## hydroxylated monoclinic HfO2(001), with 7.6 bridging OH per nm², after replacing 0.9 OH per nm² by F, reaction OH(surface) + HF(g) → F(surface) + H2O(g), 1.05 nm² cell
rev-vdW-DF2//r2SCAN+rVV10 results
remark: not checked against measurements
mean reaction energy (from zero up to this coverage): -0.43 eV

## α-cristobalite SiO2(101) with 4.9 single silanols per nm², etch step (*O)3SiBr + HCl(g) → (*O)3SiCl + HBr(g) (HCl replacing Br), 1.63 nm² cell
r2SCAN+rVV10 results
highest occupied level of the slab (before the step, relative to vacuum): -7.97 eV
lowest unoccupied level of the slab (before the step, relative to vacuum): -1.59 eV
change in the cell's outward dipole (at the transition state, from the surface before the step): 0.12 e Å

## a-In–Ga–Zn–O with cation ratio In:Ga:Zn = 2:1:1, O atom (bonded to 2 In and 1 Ga; 3.93 Å from the defect) at interstitial H (charge -1; as a hydroxyl; nearest metals In at 2.8 Å, In at 2.8 Å, In at 2.9 Å, In at 3.0 Å and In at 3.1 Å)
LAK on r2SCAN geometries results
remark: such values missed their lab check; a learned potential made the glass; it may ionize in a larger cell; metals trap two of the electrons, and in HSE06 such forms are almost never as stable as charge +1; includes a lasting rearrangement of the glass
quadrupole coupling C_Q of ¹⁷O: 5.80 MHz

## BaAu5 [P6/mmm], r2SCAN structure
HSE06 + Boltzmann transport with a constant mean free path results
remark: not checked against measurements
transverse orbital magnetoresistance Δρ/ρ (averaged over three axes, with field times mean free path at 100 T nm): 3.3 %
transverse orbital magnetoresistance Δρ/ρ (averaged over three axes, with field times mean free path at 1000 T nm): 67 %
longitudinal orbital magnetoresistance Δρ/ρ (averaged over three axes, with field times mean free path at 100 T nm): 1.7 %
longitudinal orbital magnetoresistance Δρ/ρ (averaged over three axes, with field times mean free path at 1000 T nm): 27 %

## parallel bilayer of trigonal prismatic MoSe₂ with metal over metal and anion over anion, compressed along the stacking direction at 2 GPa, stacking written bottom first, anions in caps
r2SCAN+rVV10 results
remark: not checked against measurements
energy (enthalpy) relative to AbA BcB stacking: 140.64 meV per unit cell
interlayer spacing between the facing atomic planes: 3.604 Å

## cubic Ag [Fm3̄m], Ir substituting for Ag at an intrinsic stacking fault (ISF) on (111)
PBEsol on rescaled r2SCAN geometries (VASP) results
remark: not checked against measurements
segregation energy (on the site nearest the fault plane, negative if bound): 0.059 eV
segregation energy (on the lowest site near the fault, negative if bound): 0.000 eV

## SiO₂ on Si₀.₇₅Ge₀.₂₅(110) pseudomorphic to Si, Si atom (bonded to 3 O at 1.62 to 1.64 Å and 1 Si at 2.54 Å; 1.4 Å from the defect's centre; 2.2 Å into the amorphous SiO2 from the interface) at an O vacancy (charge 0; 0.9 Å into the amorphous SiO2 from the interface) in a stack
r2SCAN ΔSCF on HSE06 geometries results
remark: atoms' shifts narrowly missed their lab check; one small model of the interface; the frozen core made Si's shifts 12% too large in test molecules; includes this model's interface dipole
core-level Si 2p binding-energy shift (relative to the mean line inside the Si0.75Ge0.25 without the defect): 2.89 eV

## S on Se's site in free-standing monolayer InSe
r2SCAN+rVV10 results
most stable charge with Fermi level in mid gap: 0.00 e

## a free-standing (101) film of 6 cation layers cut from rutile (P42/mnm) GeO2, at +2% biaxial strain, bare
r2SCAN+rVV10 results
remark: not checked against measurements; the k-mesh can miss a band edge
ionisation energy (mean of both faces): 8.77 eV
electron affinity (mean of both faces): 6.08 eV
theoretical band gap (counting any surface states): 2.69 eV

## a-In–Ga–Zn–O with cation ratio In:Ga:Zn = 1:3:2, Zn atom (bonded to 4 O; 3.68 Å from the defect) at an O vacancy (charge 0; the missing O was bonded to 2 In and 1 Ga; nearest metals Ga at 1.6 Å, In at 1.7 Å, In at 2.2 Å, Zn at 2.7 Å and Ga at 2.7 Å)
HSE06 on r2SCAN geometries results
remark: such values missed their lab check; a learned potential made the glass
quadrupole coupling C_Q of ⁶⁷Zn: -17.2 MHz

## first transition state in the aqueous oxidation of the Si-Si bond of Si(OH)-Si at a corner of a ten-atom cage cut from silicon and capped with H, as on a (111) face (a cluster model of silicon) by peracetic acid, 3 further explicit waters, etchant at 1 mol/L, multistep oxidation; at this point: Si-O forms and 2 H transfers
B3LYP-D4/C-PCM results
Si-Si distance (bond to the leaving group): 2.444 Å
magnitude of the imaginary frequency: 481 cm-1
Si-O distance (forming bond): 2.063 Å
angle between the forming bond and the bond to the leaving group: 171 degrees

## ZrO₂ (Pca2₁), (111) film, biaxial in-plane strain of -2%
PBEsol results
remark: not checked against measurements
mean static permittivity (at fixed strain): 25.0
static permittivity normal to the film (at fixed strain): 26.3
mean optical permittivity: 5.53
static permittivity along the long axis a (at fixed strain): 21.5
static permittivity along b (at fixed strain): 26.8
static permittivity along the polar axis c (at fixed strain): 26.7

## CoCp2 adsorbed on bare TiN(100), coverage 0.86 × 10¹⁴ cm⁻², molecular state
r2SCAN+rVV10 results
remark: this method missed its lab check
adsorption energy (negative if bound): -0.96 eV

## one Pd atom on free-standing monolayer 1H-MoS2 with a vacancy of one Mo and three of its S neighbours (cut from the upper face), at the transition state for passing through
r2SCAN+rVV10 results
deformation energy of the sheet: 0.47 eV

## bare W(110), reaction MoCl5 → MoCl4* + Cl* at a full inhibitor layer of C6H6 (bound by C6H6 → C6H5* + ½ H2; 2.7 per nm²), less one molecule per cell,, 1.48 nm² cell
rev-vdW-DF2//r2SCAN+rVV10 results
remark: not checked against measurements; from a constrained structure, not a true saddle
transition-state energy (relative to the separated reactants): -5.15 eV
shift of the transition-state energy by the inhibitor (inhibited less uninhibited surface, each at its best site): 0.99 eV

## gas-phase reaction LaI2 → LaI + I
PBE0-D3(BJ) results
La-I distance to the leaving ligand in the reactant: 2.929 Å
total Wiberg-Mayer bond order to the leaving ligand: 1.17
relaxed force constant of the bond that breaks: 118 N/m
Bader charge on the leaving ligand in the reactant: -0.65 e
electronic dissociation energy to unrelaxed fragments: 404 kJ/mol

## gas-phase reaction PCl2(NH2) → PCl2 + NH2
a collision-limit estimate on PBE0-D3(BJ) results
remark: not checked against measurements
log10 of an upper bound on the high-pressure rate constant in s⁻¹ (200 °C): -18.2
log10 of an upper bound on the high-pressure rate constant in s⁻¹ (300 °C): -11.9
log10 of an upper bound on the high-pressure rate constant in s⁻¹ (400 °C): -7.5

## h-BN [P63/mmc], Sn on B's site, with the pure elements as reservoirs
HSE06 results
remark: not checked against measurements
formation energy with Fermi level in mid gap: 7.92 eV
most stable charge with Fermi level in mid gap: 0.00 e
formation energy with Fermi level at valence band top (charge +1): 5.47 eV
formation energy with Fermi level at valence band top (charge 0): 7.92 eV
formation energy with Fermi level at valence band top (charge -1): 10.73 eV

## deposition of ruthenium on Ru(0001) by thermal ALD cycles of Ru(C₆H₆)(1,3-C6H8)/O₃/H₂, doses: 10 Pa for 2 s then 100 Pa for 10 s then 100 Pa for 10 s, with 5 s purges, chd: 1,3-cyclohexadiene
a mean-field microkinetic model on optB88-vdW//rev-vdW-DF2 (worse than guessing on published processes) results
remark: this model missed its lab check; depends on steps whose barriers are unknown; the model has no sink for the precursor's carbon, so any that stays limits growth; no growth of Ru, with solid RuO2 favoured; that may be false, as this functional puts deposition too far uphill
net Ru growth per cycle (100 °C): 0.00 atoms/nm²

## single I_Si defect 1.5 Å beneath the Si-terminated CoSi₂(111) surface
rev-vdW-DF2 results
remark: metastable, as the impurity lies over 1 eV lower away from the site
height of I above the clean surface's top atoms: -1.34 Å
displacement of I from the lattice site: 0.12 Å
distance from I to the nearest Co: 2.39 Å
distance from I to the nearest Si: 2.82 Å
Bader charge of I: -0.02 e
largest displacement of a host atom: 0.30 Å

## zinc-blende SiC, Mn on C's site
r2SCAN results
Bader charge of the Mn atom (defect charge +2): 0.17 e
Bader charge of the Mn atom (defect charge +1): -0.50 e
Bader charge of the Mn atom (defect charge 0): -0.67 e

## wurtzite AlN [P6₃mc], arsenic replacing nitrogen (As_N)
HSE06 results
remark: a further charge may be stable; a charge may not be stable
highest stable charge: 6 e

## polar orthorhombic (Pca21) Hf₀.₅Zr₀.₅O₂ with Ge on 6.25% of the cation sites, Hf₁₅Zr₁₅Ge₂O₆₄ SQS (one configuration), (001) film strained biaxially by +2%, collective polarization reversal, o-t-o path
LDA results
remark: not checked against measurements; the tetragonal structure is distorted
switching barrier: 15.5 meV per formula unit
energy of the reversed state relative to the start, with the dopants left in place: 7.6 meV per formula unit
spontaneous polarization (half the charge switched along c): 41.6 μC/cm²

## van der Waals stack of 5 WS₂ sheets in the order AbA, BaB, AcA, BaB, AbA, stacking notation starts at the bottom, capitals mark anions
rev-vdW-DF2 with spin-orbit coupling results
remark: not checked against measurements
valence band maximum relative to the vacuum above (at Γ): -5.329 eV
share of the valence band maximum on layer 1 from the bottom: 4 %
share of the valence band maximum on layer 2 from the bottom: 24 %
share of the valence band maximum on layer 3 from the bottom: 43 %
share of the valence band maximum on layer 4 from the bottom: 24 %
share of the valence band maximum on layer 5 from the bottom: 4 %

## amorphous In-Zn-O with In:Zn = 1:3, O atom (bonded to 2 In and 2 Zn; 3.78 Å from the defect) at an O vacancy (charge 0; the missing O was bonded to 1 In and 3 Zn; nearest metals In at 1.7 Å, Zn at 1.8 Å, Zn at 1.9 Å, Zn at 2.3 Å and Zn at 3.4 Å)
r2SCAN results
remark: not checked against measurements; a learned potential made the glass; with the core hole its sign may differ
initial-state O 1s binding-energy shift (relative to its element's mean in the defect-free film): -0.11 eV
initial-state O 1s binding-energy shift (relative to the same atom without the defect): -0.08 eV

## bond scission of adsorbed Al(CH₃O)I that gives AlI* and CH₃O* on the Al-terminated (110) surface of Al₃Ta
rev-vdW-DF2 results
remark: the saddle has no imaginary mode on a rigid slab
Al-O distance in the transition state (breaking bond): 3.31 Å
net Bader charge on the adsorbate in the transition state: -1.41 e
zero-point correction to the forward barrier: -0.02 eV

## amorphous Ga-Zn-O with Ga:Zn = 1:5, O atom (neighbours Zn at 1.92 Å (which has 3 O), Zn at 1.97 Å (4 O), Zn at 2.13 Å (4 O), Zn at 2.18 Å (5 O); 2.4 Å from the defect) at an O vacancy (charge +1; the missing O was bonded to 1 Ga and 2 Zn; nearest metals Ga at 1.8 Å, Zn at 1.8 Å, Zn at 1.8 Å, Zn at 3.1 Å and Zn at 3.4 Å)
r2SCAN results
remark: a learned potential made the glass; this form is never the stable one in HSE06
net s spin on the atom (in its PAW sphere): 0.005 electrons
net p spin on the atom (in its PAW sphere): 0.053 electrons

## gaseous HfCl2(OH)2, name: dichlorodihydroxohafnium
binary-encounter-Bethe (BEB) theory on Hartree-Fock orbitals with an ωB97M-V threshold results
remark: not checked against measurements; Hartree-Fock's electronic state may differ from DFT's
electron-impact ionization rate coefficient (Maxwellian electrons, kT = 2 eV): 1.6e-16 m³/s
electron-impact ionization rate coefficient (Maxwellian electrons, kT = 3 eV): 1.8e-15 m³/s
electron-impact ionization rate coefficient (Maxwellian electrons, kT = 5 eV): 1.4e-14 m³/s
electron-impact ionization rate coefficient (Maxwellian electrons, kT = 10 eV): 8.3e-14 m³/s

## polar orthorhombic Hf₀.₅Zr₀.₅O₂ (space group 29) with cation-site Mg at 3.12% and compensating O vacancies on 1.56% of the O sublattice, ε_biax = -1%, (111) film, one Zr₁₆Hf₁₅MgO₆₃ SQS, monodomain, axes: 1 long, 3 along P (P = 0 in fluorite)
r2SCAN+rVV10 results
clamped-ion piezoelectric constant e33: 0.60 C/m²
internal-strain part of the piezoelectric constant e33: -2.14 C/m²
clamped-ion elastic constant C33: 443 GPa

## monoclinic ordered Hf₀.₅Zr₀.₅O₂ [Pc], magnesium replacing hafnium (Mg_Hf), polar orthorhombic phase, Hf and Zr in alternate (001) planes, charge -1, spin 1/2, about C1 symmetry, nucleus: O with 1 Mg at 2.11 Å, 1 Hf at 2.26 Å and 1 Zr at 2.28 Å, with the most spin
DD-PBE0 on HSE06 geometries results
isotropic ¹⁷O hyperfine coupling a: -43.1 MHz
axial ¹⁷O hyperfine coupling b (A∥ = a + 2b): -124 MHz
quadrupole coupling eQVzz/h of ¹⁷O: -14.2 MHz
net spin on the atom (in its Voronoi cell): 0.832 electrons

## monoclinic ordered In₀.₁₂₅Al₀.₈₇₅N [Cm], oxygen replacing nitrogen (O_N), ordered alloy, Wyckoff 4b, NN: 3 Al + 1 In, d_avg = 1.92 Å
HSE06 results
remark: a lower state may be missing; a charge may not be stable; this method missed its lab check on levels
zero phonon line (hole capture at charge 0): 4.22 eV
relaxation energy (hole capture at charge 0): 1.05 eV
mean phonon energy (hole capture at charge 0): 67 meV
lower bound on the Huang Rhys factor (hole capture at charge 0): 15.8
classical barrier to nonradiative capture (hole capture at charge 0): 2.37 eV
emission peak if radiative (hole capture at charge 0): 3.16 eV

## Si-I, germanium-zinc pair (Ge_Si–Zn_Si), charge -1, spin 1/2, about Cs symmetry, nucleus: Zn with 3 Si at 2.35 Å and 1 Ge at 2.55 Å, part of the defect, 2.55 Å from the atom with the most spin
DD-PBE0 on HSE06 geometries results
remark: sensitive to the k-mesh
quadrupole coupling eQVzz/h of ⁶⁷Zn: 36.1 MHz
net spin on the atom (in its Voronoi cell): 0.111 electrons